When Cr₅F₁₄ in P4/m is calculated with PBE, the ρ_calc is 3.10 g/cm³, the energy relative to competing phases is 42 meV atom⁻¹ and the cohesive energy of the solid is 4.50 eV atom⁻¹.

When Cu₃PdO₄ in P4₂/m is calculated with r2SCAN, the ρ_calc is 7.19 g/cm³, the cohesive energy of the solid is 4.08 eV atom⁻¹ and the density of states at the Fermi level is 0.247 per eV per atom.

When Li₂OsIr₃ in P6₃/mmc is calculated with r2SCAN, the ρ_calc is 15.67 g/cm³, the cohesive energy of the solid is 5.50 eV atom⁻¹ and the density of states at the Fermi level is 0.92 per eV per atom.

In experiments on CuZn (Pm-3m), the density is 8.32 g/cm³ (zhanghengite, calculated from X-ray cell). We ran r2SCAN on β-brass (CuZn) and found that its ρ_calc is 8.61 g/cm³, its cohesive energy of the solid is 2.79 eV atom⁻¹ and its density of states at the Fermi level is 0.232 per eV per atom.

We ran r2SCAN on Pd2Pb in Pnma and found that its ρ_calc is 12.71 g/cm³, its energy relative to competing phases is 38 meV atom⁻¹, its cohesive energy of the solid is 3.94 eV atom⁻¹ and its density of states at the Fermi level is 0.27 per eV per atom.

When Na3Fe2S4 (Pnma) is measured, the density is 2.71 g/cm³ (X-ray density, X-ray diffraction). When Na₃Fe₂S₄ in I222 is calculated with r2SCAN, the ρ_calc is 2.34 g/cm³, the energy relative to competing phases is 44 meV atom⁻¹ and the cohesive energy of the solid is 3.70 eV atom⁻¹.

When BaY(BO₃)(CO₃) in P2₁/m is calculated with r2SCAN, the ρ_calc is 4.40 g/cm³ and the cohesive energy of the solid is 6.59 eV atom⁻¹.

As measured, Co2O3 (hexagonal) has a density of 5.18 g/cm³. When corundum-type cobalt sesquioxide is calculated with r2SCAN+U+rVV10, the ρ_calc is 6.54 g/cm³ and the energy relative to competing phases is 31 meV atom⁻¹.

When K₂Cr₃S₄ in Cm is calculated with r2SCAN, the ρ_calc is 2.79 g/cm³, the energy relative to competing phases is 56 meV atom⁻¹ and the cohesive energy of the solid is 3.73 eV atom⁻¹.

When MgCrV₂O₆ in R3 is calculated with r2SCAN+rVV10, the ρ_calc is 4.67 g/cm³, the energy relative to competing phases is 33 meV atom⁻¹ and the cohesive energy of the solid is 5.96 eV atom⁻¹.

We ran r2SCAN on Cs2CuO3 in C2/m and found that its ρ_calc is 4.37 g/cm³, its energy relative to competing phases is 254 meV atom⁻¹ and its cohesive energy of the solid is 3.19 eV atom⁻¹.

When Cs2CuHgF6 in I4/mmm is calculated with r2SCAN, the ρ_calc is 6.05 g/cm³, the energy relative to competing phases is -15 meV atom⁻¹ and the cohesive energy of the solid is 3.39 eV atom⁻¹.

Measurements on CoAs2 (monoclinic, P21/c) find a density of 7.2 g/cm³ (298 K). When cobalt diarsenide (CoAs₂) in Fdd2 is calculated with r2SCAN, the ρ_calc is 7.53 g/cm³, the energy relative to competing phases is 8 meV atom⁻¹ and the cohesive energy of the solid is 3.76 eV atom⁻¹.

We ran r2SCAN on SrOs2Si2 in I4/mmm (no spin) and found that its ρ_calc is 9.56 g/cm³, its cohesive energy of the solid is 6.00 eV atom⁻¹ and its density of states at the Fermi level is 0.43 per eV per atom.

We ran r2SCAN+D3 on Cs₂ScSbTe₄ in P2/m and found that its ρ_calc is 5.25 g/cm³ and its energy relative to competing phases is 6 meV atom⁻¹.

When sodium zinc antimonide (NaZnSb) in P6₃/mmc is calculated with r2SCAN+rVV10, the ρ_calc is 4.58 g/cm³ and the cohesive energy of the solid is 2.26 eV atom⁻¹.

We ran r2SCAN+rVV10 on GdBiBr6 in R3 and found that its ρ_calc is 5.01 g/cm³, its energy relative to competing phases is 12 meV atom⁻¹ and its cohesive energy of the solid is 3.42 eV atom⁻¹.

We ran HSE06+D3 on Ag₂TiSe₃ in Cmm2 and found that its ρ_calc is 6.82 g/cm³ and its energy relative to competing phases is 177 meV atom⁻¹.

When Y3Pt4Al7 in Immm is calculated with r2SCAN, the ρ_calc is 7.95 g/cm³, the cohesive energy of the solid is 5.33 eV atom⁻¹ and the density of states at the Fermi level is 0.361 per eV per atom.

We ran PBE on Yb₂Pt in Fddd and found that its ρ_calc is 11.93 g/cm³, its energy relative to competing phases is 79 meV atom⁻¹, its cohesive energy of the solid is 3.78 eV atom⁻¹ and its density of states at the Fermi level is 0.94 per eV per atom.

We ran r2SCAN on FeBe₂Si₂ in C2/m and found that its ρ_calc is 3.99 g/cm³, its energy relative to competing phases is 375 meV atom⁻¹, its cohesive energy of the solid is 4.13 eV atom⁻¹ and its density of states at the Fermi level is 0.40 per eV per atom.

We ran r2SCAN on Li3ScO3 in Pm-3m and found that its ρ_calc is 2.61 g/cm³, its energy relative to competing phases is 84 meV atom⁻¹ and its cohesive energy of the solid is 5.09 eV atom⁻¹.

We ran r2SCAN on Tl₂AgBiF₆ in P2₁/c and found that its ρ_calc is 7.35 g/cm³, its energy relative to competing phases is 61 meV atom⁻¹ and its cohesive energy of the solid is 3.46 eV atom⁻¹.

When YHSe in P6̄m2 is calculated with r2SCAN, the ρ_calc is 5.61 g/cm³, the energy relative to competing phases is -89 meV atom⁻¹ and the cohesive energy of the solid is 4.66 eV atom⁻¹.